First-principles data

At the r2SCAN on PBEsol geometries level, randomly placed Ir vacancies in IrAl (Pm-3m) (11.8 per 100 lattice sites, or 24% of the Ir sites) shows a Fermi-level DOS per atom of 0.22 states/(eV atom).
At the PBEsol level, amorphous solid Ir20Al80 (formed by rapid cooling of the melt) (remark: a learned potential made the glass) shows a DOS(E_F) of 0.29 states/(eV atom).
According to r2SCAN, a free-standing 1.77 nm thick (100) film of CoSi2 (Fm-3m) (13 atomic layers, both faces Si-terminated) has a Fermi-level DOS per atom of 0.393 states/(eV atom).
According to PBEsol, amorphous solid W36Si24N40 (formed by rapid cooling of the melt) (remark: a learned potential made the glass) has a DOS(E_F) of 0.32 states/(eV atom).
According to r2SCAN on PBEsol geometries, randomly placed interstitial H atoms in cubic nickel monoaluminide (Pm-3m) (6.1 defects per 100 lattice sites) has a Fermi-level DOS per atom of 0.33 states/(eV atom).
According to RPBE on rescaled r2SCAN geometries, a free-standing 0.56 nm diameter [0001] nanowire of hexagonal dipalladium silicide (P-62m) (6-atom Pd4Si2 repeat unit) (remark: partly reconstructed from the ideal cut) has a Fermi-level DOS per atom of 0.629 states/(eV atom).
At the PBEsol level, randomly placed Co atoms on Si sites in CoSi (P213) (6.2 per 100 lattice sites, or 12% of the Si sites, begun with parallel moments) shows a Fermi-level DOS per atom of 0.73 states/(eV atom).
According to PBEsol on rescaled r2SCAN geometries, a free-standing 0.75 nm thick (100) film of cubic ruthenium monoaluminide (Pm-3m) (5 atomic layers, Al-terminated on both sides, ordered O adlayer of 5.6 atoms/nm² on the top surface) has a DOS(E_F) normalised by the number of atoms in the conductor of 0.519 states/(eV atom).
At the LDA on PBEsol geometries level, randomly placed Ca atoms on Al sites in tetragonal Al4Ca (I4/mmm) (6.0 defects per 100 lattice sites, i.e. 8% of the Al sublattice) (remark: the lattice partly rebuilt itself on relaxing) shows a Fermi-level DOS per atom of 0.38 states/(eV atom).
According to LDA on PBEsol geometries, randomly placed Al atoms on Sc sites in cubic ScAl (Pm-3m) (6.1 defects per 100 lattice sites, i.e. 12% of the Sc sublattice) (remark: many defects may have changed form on relaxing; a cell changed shape, which a film might not allow) has a Fermi-level DOS per atom of 0.55 states/(eV atom).
At the PBEsol on rescaled r2SCAN geometries level, a free-standing 1.52 nm diameter [110] nanowire of cubic rhodium aluminide (Pm-3m) (58-atom Al29Rh29 repeat unit) (remark: its moments gain little, and may vanish with more k-points) shows a Fermi-level DOS per atom of 0.438 states/(eV atom).
According to r2SCAN on PBEsol geometries, randomly placed Si atoms on Cu sites in cubic copper (Fm-3m) (12.0 defects per 100 lattice sites) has a Fermi-level DOS per atom of 0.28 states/(eV atom).
According to LDA on PBEsol geometries, randomly placed H atoms on C sites in cubic titanium(IV) carbide (Fm-3m) (12.0 defects per 100 lattice sites, i.e. 24% of the C sublattice) has a Fermi-level DOS per atom of 0.36 states/(eV atom).
At the PBEsol on rescaled r2SCAN geometries level, a free-standing 1.23 nm diameter [100] nanowire of cubic iridium (Fm-3m) (32 atoms in one repeat length) shows a Fermi-level DOS per atom of 1.25 states/(eV atom).
At the r2SCAN on PBEsol geometries level, randomly placed Al atoms on Hf sites in cubic hafnium(III) nitride (Fm-3m) (12.0 defects per 100 lattice sites, i.e. 24% of the Hf sublattice) shows a Fermi-level DOS per atom of 0.22 states/(eV atom).
According to RPBE on rescaled r2SCAN geometries, a free-standing 0.59 nm thick (001) film of NbAs (I41md) (4 atomic layers, unlike faces with the top one Nb-terminated, with 8.3 N atoms/nm² adsorbed in an ordered layer on the top face) has a DOS(E_F) normalised by the number of atoms in the conductor of 1.22 states/(eV atom).
According to LDA on PBEsol geometries, randomly placed P atoms on Al sites in cubic aluminium (Fm-3m) (12.0 defects per 100 lattice sites) has a Fermi-level DOS per atom of 0.39 states/(eV atom).
At the r2SCAN on PBEsol geometries level, randomly placed Ni vacancies in trigonal Ni2Al3 (P-3m1) (3.0 defects per 100 lattice sites, i.e. 8% of the Ni sublattice) shows a Fermi-level DOS per atom of 0.28 states/(eV atom).
According to PBEsol, randomly placed interstitial C atoms in orthorhombic titanium disilicide (Fddd) (6.2 defects per 100 lattice sites) (remark: a cell changed shape, which a film might not allow) has a Fermi-level DOS per atom of 0.30 states/(eV atom).
At the PBEsol + non-self-consistent spin-orbit coupling on rescaled r2SCAN geometries level, a free-standing 1.23 nm diameter [2-1-10] nanowire of Os (P63/mmc) (23 atoms per repeat) (remark: functionals differ widely on its moments; its moments gain little, and may vanish with more k-points) shows a Fermi-level DOS per atom of 0.996 states/(eV atom).
According to LDA on PBEsol geometries, randomly placed W atoms on Si sites in tetragonal tungsten silicide (I4/mmm) (5.8 defects per 100 lattice sites, i.e. 9% of the Si sublattice) has a Fermi-level DOS per atom of 0.25 states/(eV atom).
At the PBEsol level, randomly placed Al vacancies in orthorhombic HfAl (Cmcm) (6.2 defects per 100 lattice sites, i.e. 12% of the Al sublattice) shows a Fermi-level DOS per atom of 0.71 states/(eV atom).
At the r2SCAN on PBEsol geometries level, randomly placed P atoms on Co sites in hexagonal cobalt metal (P6_3/mmc) (defect-to-lattice-site ratio 3.1:100, initial spin moments aligned parallel) (remark: this functional tends to overestimate metals' moments) shows a Fermi-level DOS per atom of 0.75 states/(eV atom).
At the RPBE on rescaled r2SCAN geometries level, a free-standing 1.17 nm thick (10-10) film of hexagonal elemental ruthenium (P6_3/mmc) (10-layer slab, Ru-terminated on both sides with an as-cut outer interlayer spacing of 0.78 Å, ordered N adlayer on the top surface at 8.7 atoms/nm²) (remark: functionals differ widely on its moments) shows a DOS(E_F) normalised by the number of atoms in the conductor of 1.22 states/(eV atom).